exit-channel complex of the protolysis TiHCl3(g) + H2(g) → TiH2Cl2(g) + HCl(g), spin singlet / ωB97X-D3(BJ) / Ti-Cl bond length (bond that breaks during the reaction): 2.53 Å / MBO(Ti–Cl) for the bond broken during the reaction: 0.41 / length of the H-H bond cleaved in the reaction: 3.69 Å / Mayer bond index of the scissile H–H bond: 0.00 / Ti-H bond distance (bond that forms during the reaction): 1.66 Å / Mayer bond order (MBO) of the Ti–H bond created during the reaction: 0.85
product complex (PC) for the silylation Ti(CH3)Cl3(g) + SiH2Cl2(g) → Ti(SiHCl2)(CH3)Cl2(g) + HCl(g), spin singlet / ωB97X-D3(BJ) / Ti-Cl bond length (bond that breaks during the reaction): 2.57 Å / MBO(Ti–Cl) for the bond broken during the reaction: 0.44 / H-Si bond length (bond that breaks during the reaction): 2.78 Å / MBO(H–Si) for the bond broken during the reaction: 0.00 / Ti-Si bond distance (bond that forms during the reaction): 2.50 Å / Mayer bond order (MBO) of the Ti–Si bond created during the reaction: 0.89
saddle point of the gas-phase Ti(CH3)Cl3 + (CH3)2NNH2 → Ti(CH3N(CH3)NH)(CH3)Cl2 + HCl protolysis step, singlet reaction channel / ωB97X-D3(BJ) / bond-breaking Ti···Cl distance: 3.60 Å / Mayer bond order of the breaking Ti–Cl bond: 0.12 / bond-breaking H···N distance: 1.11 Å / Mayer bond order of the breaking H–N bond: 0.67 / incipient Ti–N bond distance: 2.07 Å / Mayer bond order (MBO) of the Ti–N bond being formed: 1.08
gas-phase protonolysis TS for TiCl2F2 + HF → TiClF3 + HCl, singlet reaction channel / ωB97X-D3(BJ) / bond-breaking Ti···Cl distance: 2.51 Å / Mayer bond order of the breaking Ti–Cl bond: 0.60 / bond-breaking H···F distance: 1.18 Å / Mayer bond order of the breaking H–F bond: 0.41 / incipient Ti–F bond distance: 1.98 Å / Mayer bond order (MBO) of the Ti–F bond being formed: 0.51